Simulation summary

| compound | case | method | remark | result |
|---|---|---|---|---|
| Pca2₁ HfO₂ with 6.25% Ti on the cation sites | (001) film, equibiaxial strain -2%, one SQS realization (Hf₃₀Ti₂O₆₄), lowest unconstrained path found for polarization switching in 32 f.u. | DFT-PBEsol | not checked against measurements; the path passes a structure below both polar states | energy barrier to polarisation reversal, ΔE_b 29.0 meV per formula unit |
| vacancy-compensated Nd-doped Pca2₁ Hf₀.₅Zr₀.₅O₂, Nd on 12.5% of cation sites and vacancies on 3.12% of O sites | cell relaxed to zero stress, single Hf₁₄Zr₁₄Nd₄O₆₂ SQS, all units switched together through Pbcm, oxygen penetrating the cation planes | r²SCAN+rVV10 | not checked against measurements | energy barrier to polarisation reversal, ΔE_b 159.1 meV per formula unit; energy of the switched state referenced to the as-built state, dopants staying on the same sites 28.2 meV per formula unit; P_s = ΔP/2 along the c axis 68.6 μC cm⁻² |
| polar orthorhombic (Pca21) Hf0.5Zr0.5O2 with Ce on 6.25% of the cation sites | (001) film at +1% biaxial strain, one quasi-random Hf15Zr15Ce2O64 cell, uniform polarization reversal with the polar and spacer layers swapping roles | HSE06 on r²SCAN+rVV10 geometries | not checked against measurements | energy barrier to polarisation reversal, ΔE_b 50.6 meV per formula unit |
| vacancy-compensated Mg-doped Pca2₁ ZrO₂, Mg on 3.12% of cation sites and vacancies on 1.56% of O sites | film orientation (111), biaxial strain -2%, one Zr₃₁MgO₆₃ SQS, switching path: uniform, via Pbcm, oxygen through the cation planes | DFT-r2SCAN | not checked against measurements | energy barrier to polarisation reversal, ΔE_b 122.8 meV per formula unit; energy of the switched state referenced to the as-built state, dopants staying on the same sites 0.4 meV per formula unit; P_s = ΔP/2 along the c axis 65.4 μC cm⁻² |
| anion-substituted WZ GaN ([As] = 8.33% of anions) | Ga₄₈N₄₄As₄ cell at zero stress, most favorable ferroelectric switching path found without constraints in 48 formula units | DFT-PBEsol | not checked against measurements | energy barrier to polarisation reversal, ΔE_b 112.6 meV per formula unit |
| vacancy-compensated Sc-doped Pca2₁ Hf₀.₅Zr₀.₅O₂, Sc on 6.25% of cation sites and vacancies on 1.56% of O sites | uniform switching through the tetragonal structure, (111) film, ε_biax = 0%, one quasirandom Hf₁₅Zr₁₅Sc₂O₆₃ cell | r²SCAN+rVV10 | not checked against measurements | energy barrier to polarisation reversal, ΔE_b 48.3 meV per formula unit; energy of the switched state referenced to the as-built state, dopants staying on the same sites 6.3 meV per formula unit; P_s = ΔP/2 along the c axis 50.1 μC cm⁻²; spontaneous polarization P_s perpendicular to the film plane 29.1 μC cm⁻² |
| wurtzite GaN with B on 25% of the cation sites | stress-free, one quasi-random Ga36B12N48 cell, uniform polarization reversal through the layered hexagonal structure | DFT (LDA) | not checked against measurements | energy barrier to polarisation reversal, ΔE_b 382.2 meV per formula unit; energy of the switched state referenced to the as-built state, dopants staying on the same sites -0.5 meV per formula unit |
| wurtzite-type Al₀.₇₅Sc₀.₂₅N with boron substituted on 8.33% of the cation sites | (0001) film, +1% biaxial strain, Al₃₂Sc₁₂B₄N₄₈ SQS cell, homogeneous polarization switching via the h-BN-like structure | DFT-PBEsol | not checked against measurements | energy barrier to polarisation reversal, ΔE_b 138.0 meV per formula unit; energy of the switched state referenced to the as-built state, dopants staying on the same sites 6.8 meV per formula unit |
| wurtzite Al0.75Sc0.25N with In on 16.7% of the cation sites | stress-free, one quasi-random Al28Sc12In8N48 cell, lowest unconstrained path found for polarization reversal in 48 formula units | HSE06 on r²SCAN+rVV10 geometries | not checked against measurements | energy barrier to polarisation reversal, ΔE_b 72.3 meV per formula unit |
| vacancy-compensated Y-doped Pca2₁ ZrO₂, Y on 6.25% of cation sites and vacancies on 1.56% of O sites | (111)-oriented film at -3% epitaxial strain, biaxial, one Zr₃₀Y₂O₆₃ special quasirandom structure, uniform switching in which polar layers become spacers and vice versa | DFT-r2SCAN | not checked against measurements | energy barrier to polarisation reversal, ΔE_b 26.5 meV per formula unit; energy of the switched state referenced to the as-built state, dopants staying on the same sites 20.9 meV per formula unit; P_s = ΔP/2 along the c axis 50.6 μC cm⁻² |
| wurtzite-type GaN | (0001) film under -1% biaxial strain, lowest of the unconstrained polarization-reversal paths found, 48 f.u. reversed | DFT-PBEsol | not checked against measurements | energy barrier to polarisation reversal, ΔE_b 126.5 meV per formula unit |
| wurtzite-type Al₀.₇₅Sc₀.₂₅N with gadolinium substituted on 12.5% of the cation sites | unstressed, one Al₃₀Sc₁₂Gd₆N₄₈ SQS, +P to −P along the lowest unconstrained path located, 48 f.u. switched | DFT-PBEsol | not checked against measurements | energy barrier to polarisation reversal, ΔE_b 47.6 meV per formula unit |
| wurtzite-type GaN with indium substituted on 16.7% of the cation sites | unstressed, one Ga₄₀In₈N₄₈ SQS, +P to −P along the lowest unconstrained path located, 48 f.u. switched | DFT (LDA) | not checked against measurements | energy barrier to polarisation reversal, ΔE_b 119.9 meV per formula unit |
| Si-doped, O-deficient polar orthorhombic Pca2_1 ZrO₂ with Si on 6.25% of cation sites and uncompensated vacancies on 1.56% of O sites | cell relaxed to zero stress, single Zr₃₀Si₂O₆₃ SQS, all units switched together through Pbcm, oxygen penetrating the cation planes | DFT-r2SCAN | not checked against measurements | energy barrier to polarisation reversal, ΔE_b 167.0 meV per formula unit; energy of the switched state referenced to the as-built state, dopants staying on the same sites 18.0 meV per formula unit; P_s = ΔP/2 along the c axis 78.0 μC cm⁻² |
| wurtzite Al0.75Sc0.25N with Y on 8.33% of the cation sites | (0001) film at +1% biaxial strain, one quasi-random Al32Sc12Y4N48 cell, uniform polarization reversal through the layered hexagonal structure | DFT-r2SCAN | not checked against measurements | energy barrier to polarisation reversal, ΔE_b 223.3 meV per formula unit; energy of the switched state referenced to the as-built state, dopants staying on the same sites 13.7 meV per formula unit |
| polar orthorhombic (Pca21) ZrO2 with Y on 6.25% of the cation sites, Ti on 3.12% of the cation sites and compensating vacancies on 1.56% of the O sites | stress-free, one quasi-random Zr29Y2TiO63 cell, lowest unconstrained path found for polarization reversal in 32 formula units | HSE06 on r²SCAN+rVV10 geometries | not checked against measurements | energy barrier to polarisation reversal, ΔE_b 14.6 meV per formula unit |
| vacancy-compensated Ba-doped Pca2₁ HfO₂, Ba on 3.12% of cation sites and vacancies on 1.56% of O sites | cell relaxed to zero stress, single Hf₃₁BaO₆₃ SQS, all units switched together through Pbcm, oxygen penetrating the cation planes | HSE06 on r²SCAN+rVV10 geometries | not checked against measurements | energy barrier to polarisation reversal, ΔE_b 185.2 meV per formula unit |
| polar orthorhombic (Pca2_1) ZrO₂, La on 3.12% of cation sites, Al on 3.12% of cation sites, compensating O vacancies on 1.56% of O sites | unstressed, one Zr₃₀LaAlO₆₃ SQS, +P to −P along the lowest unconstrained path located, 32 f.u. switched | DFT-PBEsol | not checked against measurements | energy barrier to polarisation reversal, ΔE_b 20.6 meV per formula unit |
| polar orthorhombic (Pca2_1) ZrO₂, Al on 12.5% of cation sites, Ti on 6.25% of cation sites, compensating O vacancies on 3.12% of O sites | unstressed, one Zr₂₆Al₄Ti₂O₆₂ SQS, +P to −P along the lowest unconstrained path located, 32 f.u. switched | DFT (LDA) | not checked against measurements | energy barrier to polarisation reversal, ΔE_b 1.6 meV per formula unit |
| wurtzite Al0.67Sc0.33N with La on 16.7% of the cation sites | (0001) film at -1% biaxial strain, one quasi-random Al24Sc16La8N48 cell, uniform polarization reversal through the layered hexagonal structure | DFT-r2SCAN | not checked against measurements | energy barrier to polarisation reversal, ΔE_b 298.0 meV per formula unit; energy of the switched state referenced to the as-built state, dopants staying on the same sites 1.2 meV per formula unit; P_s = ΔP/2 along the c axis 101.2 μC cm⁻² |
| vacancy-compensated Al-doped Pca2₁ ZrO₂, Al on 6.25% of cation sites and vacancies on 1.56% of O sites | cell relaxed to zero stress, single Zr₃₀Al₂O₆₃ SQS, all units switched together through Pbcm, oxygen penetrating the cation planes | DFT (LDA) | not checked against measurements | energy barrier to polarisation reversal, ΔE_b 122.1 meV per formula unit; energy of the switched state referenced to the as-built state, dopants staying on the same sites 14.6 meV per formula unit; P_s = ΔP/2 along the c axis 72.3 μC cm⁻² |
| wurtzite-type AlN with yttrium substituted on 8.33% of the cation sites | unstressed, one Al₄₄Y₄N₄₈ SQS, +P to −P along the lowest unconstrained path located, 48 f.u. switched | DFT-PBEsol | not checked against measurements | energy barrier to polarisation reversal, ΔE_b 73.4 meV per formula unit |
| polar orthorhombic (Pca21) Hf0.5Zr0.5O2 with S on 3.12% of the anion sites | stress-free, one quasi-random Hf16Zr16O62S2 cell, uniform polarization reversal with oxygen crossing the cation planes, through Pbcm | r²SCAN+rVV10 | not checked against measurements | energy barrier to polarisation reversal, ΔE_b 103.5 meV per formula unit; energy of the switched state referenced to the as-built state, dopants staying on the same sites 1.4 meV per formula unit; P_s = ΔP/2 along the c axis 59.5 μC cm⁻² |
| polar orthorhombic ZrO₂ doped with 6.25% Sc (cation-site basis) with both compensating (1.56%) and uncompensated (1.56%) vacancies on the O sites | stress-free, single Zr₃₀Sc₂O₆₂ special quasirandom structure, collective polarization reversal through the nonpolar tetragonal intermediate | r²SCAN+rVV10 | not checked against measurements | energy barrier to polarisation reversal, ΔE_b 36.9 meV per formula unit; energy of the switched state referenced to the as-built state, dopants staying on the same sites 12.2 meV per formula unit; P_s = ΔP/2 along the c axis 49.7 μC cm⁻² |
| hexagonal wurtzite GaN containing scandium on 33.3% of cation sites, arranged as whole columns along [0001] | stress-free conditions, Ga₃₂Sc₁₆N₄₈ computational cell, concerted polarization reversal of the whole cell via the layered hexagonal geometry | r²SCAN+rVV10 | not checked against measurements | energy barrier to polarisation reversal, ΔE_b 211.7 meV per formula unit; energy of the switched state referenced to the as-built state, dopants staying on the same sites -0.1 meV per formula unit |
| wurtzite AlN co-doped with Zn (12.5% of cation sites) and Zr (12.5% of cation sites) | unstressed, one Al₃₆Zn₆Zr₆N₄₈ SQS, +P to −P along the lowest unconstrained path located, 48 f.u. switched | DFT (LDA) | not checked against measurements | energy barrier to polarisation reversal, ΔE_b 72.5 meV per formula unit |
| FE o-phase ZrO₂ (Pca2_1) containing substitutional La (12.5% of cations, filling adjacent bc cation planes in turn) and compensating O vacancies (3.12% of O sites) | Zr₂₈La₄O₆₂ cell at zero stress, most favorable ferroelectric switching path found without constraints in 32 formula units | r²SCAN+rVV10 | not checked against measurements; a more distorted form of the stress-free polar phase is lower | energy barrier to polarisation reversal, ΔE_b 68.1 meV per formula unit |
| polar Pca2₁ ZrO₂ with cation-site fractions of 6.25% Y and 6.25% Nb | (001) film, equibiaxial strain -2%, one SQS realization (Zr₂₈Y₂Nb₂O₆₄), lowest unconstrained path found for polarization switching in 32 f.u. | DFT-PBEsol | not checked against measurements; the path passes a structure below both polar states | energy barrier to polarisation reversal, ΔE_b 27.6 meV per formula unit |
| wurtzite-type ZnO with magnesium substituted on 33.3% of the cation sites | (0001) film, equibiaxial strain +3%, one SQS realization (Zn₃₂Mg₁₆O₄₈), lowest unconstrained path found for polarization switching in 48 f.u. | HSE06 on r²SCAN+rVV10 geometries | not checked against measurements | energy barrier to polarisation reversal, ΔE_b 51.0 meV per formula unit |
| wurtzite AlN co-doped with Ca (8.33% of cation sites) and Ge (8.33% of cation sites) | unstressed, one Al₄₀Ca₄Ge₄N₄₈ SQS, +P to −P along the lowest unconstrained path located, 48 f.u. switched | DFT-PBEsol | not checked against measurements | energy barrier to polarisation reversal, ΔE_b 76.2 meV per formula unit |
| wurtzite-type Ga₀.₇₅Sc₀.₂₅N with gadolinium substituted on 12.5% of the cation sites | zero stress, one Ga₃₀Sc₁₂Gd₆N₄₈ SQS supercell, coherent switching path through the planar layered-hexagonal structure | DFT-r2SCAN | not checked against measurements | energy barrier to polarisation reversal, ΔE_b 209.9 meV per formula unit; energy of the switched state referenced to the as-built state, dopants staying on the same sites 3.4 meV per formula unit |
| polar orthorhombic (Pca21) ZrO2 with Gd on 6.25% of the cation sites and compensating vacancies on 1.56% of the O sites | (001) film at +3% biaxial strain, one quasi-random Zr30Gd2O63 cell, lowest unconstrained path found for polarization reversal in 32 formula units | r²SCAN+rVV10 | not checked against measurements; the path passes a structure below both polar states | energy barrier to polarisation reversal, ΔE_b 4.1 meV per formula unit |